Simulation summary

c-diindium trioxide, interstitial oxygen, total magnetic moment 0 μB for q = +2 and 1 μB for q = +1, metastable configuration at q = +2; DD-r2SCAN (remark: one vibration describes it poorly; from an extrapolated curve; such values missed their lab check); Huang–Rhys S of the final charge state +2 after a vertical transition at the geometry of charge state +1 37; Huang–Rhys S of the final charge state +1 after a vertical transition at the geometry of charge state +2 120
wurtzite aluminium nitride (P6₃mc), tin at the aluminum position, total spin moment of 1 μB in the 0 charge state and 0 μB in the -1 charge state; DFT-HSE06 (remark: one charge is never the lowest (negative U); one vibration describes it poorly; such values missed their lab check); Huang–Rhys S of the final charge state 0 after a vertical transition at the geometry of charge state -1 33; effective phonon energy at charge 0, 0/-1 configuration coordinate 34 meV; Huang–Rhys S of the final charge state -1 after a vertical transition at the geometry of charge state 0 25; effective phonon energy at charge -1, 0/-1 configuration coordinate 49 meV; luminescence band width at 0 K for capture of a hole by the defect with charge -1 0.51 eV
InGaZnO4 (P2/m), S on O's site, with its cations ordered, on the O site with 2 Ga + 2 Zn neighbours at a mean 2.03 Å, net spin 0 μB at charge +2 and 1 μB at charge +1, in a metastable form at charge +2; DD-r2SCAN (remark: one charge is never the lowest (negative U); a lower electronic state was found; one vibration describes it poorly; such values missed their lab check); Huang–Rhys S of the final charge state +2 after a vertical transition at the geometry of charge state +1 49; effective phonon energy at charge +2, +2/+1 configuration coordinate 38 meV; effective phonon energy at charge +1, +2/+1 configuration coordinate 22 meV
diamond cubic Si (Fd-3m), Zn on Si's site next to a vacancy of Si, net spin 1 μB at charge -1 and 2 μB at charge -2, in a metastable form at charge -2; HISS (remark: it has rearranged away from the named sites; the spin is unsure; one vibration describes it poorly; such values missed their lab check); Huang–Rhys S of the final charge state -1 after a vertical transition at the geometry of charge state -2 11; effective phonon energy at charge -1, -1/-2 configuration coordinate 10 meV; Huang–Rhys S of the final charge state -2 after a vertical transition at the geometry of charge state -1 20; effective phonon energy at charge -2, -1/-2 configuration coordinate 11 meV; 0 K emission peak width (FWHM) for capture of a CBM electron by the -1 charge state 0.03 eV
m-hafnium(IV) oxide, tungsten at the hafnium position, total magnetic moment 2 μB for q = -2 and 1 μB for q = -3, metastable configuration at q = -2; DFT-r2SCAN (remark: one charge is never the lowest (negative U); the same atoms are lower as another defect; one vibration describes it poorly; such values missed their lab check); Huang–Rhys S of the final charge state -2 after a vertical transition at the geometry of charge state -3 40; effective phonon energy at charge -2, -2/-3 configuration coordinate 24 meV; effective phonon energy at charge -3, -2/-3 configuration coordinate 29 meV
α-quartz SiO2 (P3221), Te on O's site, net spin 2 μB at charge +2 and 1 μB at charge +1, in a metastable form at charge +2; DD-r2SCAN (remark: one vibration describes it poorly; such values missed their lab check); Huang–Rhys S of the final charge state +2 after a vertical transition at the geometry of charge state +1 45; effective phonon energy at charge +2, +2/+1 configuration coordinate 52 meV; Huang–Rhys S of the final charge state +1 after a vertical transition at the geometry of charge state +2 44; effective phonon energy at charge +1, +2/+1 configuration coordinate 31 meV; luminescence band width at 0 K for capture of a hole by the defect with charge +1 0.52 eV
β-trisilicon tetranitride, hydrogen-boron pair (Hᵢ–B(Si)), total magnetic moment 1 μB for q = -1 and 0 μB for q = -2, metastable configuration at q = -2; DFT-r2SCAN (remark: one charge is never the lowest (negative U); it has rearranged away from the named sites; the pair isn't bound at some charges; one vibration describes it poorly; such values missed their lab check); Huang–Rhys S of the final charge state -1 after a vertical transition at the geometry of charge state -2 34; effective phonon energy at charge -1, -1/-2 configuration coordinate 53 meV; Huang–Rhys S of the final charge state -2 after a vertical transition at the geometry of charge state -1 16; effective phonon energy at charge -2, -1/-2 configuration coordinate 104 meV; 0 K emission peak width (FWHM) for capture of a CBM electron by the -1 charge state 0.46 eV
beta-gallium sesquioxide (C2/m), carbon interstitial, total magnetic moment 1 μB for q = +3 and 0 μB for q = +2, metastable configuration at q = +2; DD-r2SCAN (remark: one charge is never the lowest (negative U); a lower electronic state was found; one vibration describes it poorly; such values missed their lab check); Huang–Rhys S of the final charge state +3 after a vertical transition at the geometry of charge state +2 68; effective phonon energy at charge +3, +3/+2 configuration coordinate 32 meV; Huang–Rhys S of the final charge state +2 after a vertical transition at the geometry of charge state +3 55; effective phonon energy at charge +2, +3/+2 configuration coordinate 39 meV
monoclinic zirconium(IV) oxide, zirconium vacancy defect, total magnetic moment 0 μB for q = -2 and 1 μB for q = -3, metastable configuration at q = -2; DD-r2SCAN (remark: one charge is never the lowest (negative U); a lower electronic state was found; one vibration describes it poorly; such values missed their lab check); Huang–Rhys S of the final charge state -2 after a vertical transition at the geometry of charge state -3 48; effective phonon energy at charge -2, -2/-3 configuration coordinate 50 meV; Huang–Rhys S of the final charge state -3 after a vertical transition at the geometry of charge state -2 130; effective phonon energy at charge -3, -2/-3 configuration coordinate 31 meV
alpha-aluminum(III) oxide, ruthenium interstitial, total spin moment of 2 μB in the 0 charge state and 1 μB in the -1 charge state; DFT-HSE06 (remark: the spin is unsure; a lower electronic state was found; one charge is never the lowest (negative U); one vibration describes it poorly; from an extrapolated curve; such values missed their lab check); Huang–Rhys S of the final charge state -1 after a vertical transition at the geometry of charge state 0 110
4H-SiC (P63mc), interstitial B, net spin 0 μB at charge +3 and 1 μB at charge +2, in a metastable form at charge +2; HISS (remark: one vibration describes it poorly; from an extrapolated curve; such values missed their lab check); Huang–Rhys S of the final charge state +2 after a vertical transition at the geometry of charge state +3 29
magnesium monoxide (Fm-3m), phosphorus at the oxygen position, total spin moment of 0 μB in the +5 charge state and 1 μB in the +4 charge state; HISS (remark: it has rearranged away from the named sites; one charge is never the lowest (negative U); an unsure charge correction; one vibration describes it poorly; such values missed their lab check); Huang–Rhys S of the final charge state +5 after a vertical transition at the geometry of charge state +4 53; effective phonon energy at charge +5, +5/+4 configuration coordinate 65 meV; Huang–Rhys S of the final charge state +4 after a vertical transition at the geometry of charge state +5 66; effective phonon energy at charge +4, +5/+4 configuration coordinate 30 meV